Calculated properties

With GGA-PBEsol, we obtain for Sr4GeBr4 (P-43m) (on the lattice of Ca4GeBr4) an elastic constant C11 of 54.19 GPa, an elastic constant C12 of 37.98 GPa and an elastic constant C44 of -18.73 GPa.
Calculations on ZnPbTe<sub>2</sub> (P-4m2, #115) with GGA-PBEsol (remark: doubtful: the cell is unstable against strain in DFT) yield an elastic constant C11 of 46.68 GPa, an elastic constant C12 of 21.24 GPa, an elastic constant C13 of 34.10 GPa, an elastic constant C33 of 61.34 GPa and an elastic constant C44 of -17.28 GPa.
Calculations on Ga3SbN4 (P3m1) with PET-MAD-S 1.6 (machine-learned potential) yield an elastic constant C11 of 273.9 GPa, an elastic constant C12 of 94.96 GPa, an elastic constant C13 of 39.26 GPa, an elastic constant C33 of 203.7 GPa and an elastic constant C44 of -53.78 GPa.
With EAM (force field), we obtain for Al<sub>2</sub>CuPd (P-3m1, #164) an elastic constant C11 of 79.61 GPa, an elastic constant C12 of 111.0 GPa, an elastic constant C13 of 86.48 GPa, an elastic constant C33 of 118.6 GPa and an elastic constant C44 of 31.31 GPa.
With PET-OMat-S (machine-learned potential), we obtain for Cu2IrGa (Fm-3m) an elastic constant C11 of 146.3 GPa, an elastic constant C12 of 188.3 GPa and an elastic constant C44 of 76.06 GPa.
With GGA-PBEsol, we obtain for K4SrSe2I2 (P4/mmm) an elastic constant C11 of 15.03 GPa, an elastic constant C12 of 15.11 GPa, an elastic constant C13 of 9.09 GPa, an elastic constant C33 of 14.85 GPa and an elastic constant C44 of 2.49 GPa.
Calculations on Li2MgSb (P63/mmc) with PW91 (remark: doubtful: the cell is unstable against strain in DFT) yield an elastic constant C11 of 24.33 GPa, an elastic constant C12 of 49.68 GPa, an elastic constant C13 of 8.03 GPa, an elastic constant C33 of 55.01 GPa and an elastic constant C44 of 12.25 GPa.
With PET-MAD-S 1.6 (machine-learned potential), we obtain for V4Ag5 (I4/mmm) an elastic constant C11 of 116.5 GPa, an elastic constant C12 of 126.8 GPa, an elastic constant C13 of 95.92 GPa, an elastic constant C33 of 164.7 GPa and an elastic constant C44 of 69.87 GPa.
With GGA-PBE, we obtain for Ga<sub>2</sub>YN<sub>3</sub> (P3m1, #156) (remark: doubtful: the cell is unstable against strain in DFT) an elastic constant C11 of 217.4 GPa, an elastic constant C12 of 84.70 GPa, an elastic constant C13 of 74.88 GPa, an elastic constant C33 of 293.9 GPa and an elastic constant C44 of -11.01 GPa.
Calculations on Li<sub>5</sub>As (R32, #155) with PET-MAD-S 1.6 (machine-learned potential) yield an elastic constant C11 of 21.39 GPa, an elastic constant C12 of 27.40 GPa, an elastic constant C13 of 15.50 GPa, an elastic constant C33 of 46.09 GPa and an elastic constant C44 of 11.30 GPa.
With GGA-PBEsol, we obtain for B2 TaRu (Pm-3m) (remark: doubtful: the cell is unstable against strain in DFT) an elastic constant C11 of 151.0 GPa, an elastic constant C12 of 344.7 GPa and an elastic constant C44 of 91.52 GPa.
With PET-MAD-S 1.6 (machine-learned potential), we obtain for Lu<sub>3</sub>Si<sub>2</sub>F (P-4m2, #115) (remark: doubtful: it relaxed to a cell whose proportions differ from the given one's by over 8%) an elastic constant C11 of 88.94 GPa, an elastic constant C12 of 72.63 GPa, an elastic constant C13 of 71.70 GPa, an elastic constant C33 of 101.0 GPa and an elastic constant C44 of -3.38 GPa.
Calculations on TiC (P6<sub>3</sub>mc, #186) with GGA-PBEsol (remark: doubtful: the cell is unstable against strain in DFT) yield an elastic constant C11 of 187.9 GPa, an elastic constant C12 of 236.7 GPa, an elastic constant C13 of 81.86 GPa, an elastic constant C33 of 340.3 GPa and an elastic constant C44 of 89.52 GPa.
With MACE-MPA-0 (machine-learned potential), we obtain for MgNi<sub>2</sub>Ge (Fm-3m, #225) (in the Ni<sub>2</sub>MgSn lattice) an elastic constant C11 of 76.35 GPa, an elastic constant C12 of 55.18 GPa and an elastic constant C44 of -30.54 GPa.
Calculations on ilmenite AgSbO<sub>3</sub> (R-3, #148) with DFT-LDA (remark: doubtful: the cell is unstable against strain in DFT) yield an elastic constant C11 of 215.2 GPa, an elastic constant C12 of 125.6 GPa, an elastic constant C13 of 84.19 GPa, an elastic constant C33 of 102.6 GPa and an elastic constant C44 of -8.29 GPa.
Calculations on Mg<sub>4</sub>GeSnO<sub>8</sub> (P3m1, #156) with rigid-ion Morse (force field) yield an elastic constant C11 of 114.3 GPa, an elastic constant C12 of 94.86 GPa, an elastic constant C13 of 59.98 GPa, an elastic constant C33 of 271.2 GPa and an elastic constant C44 of 20.20 GPa.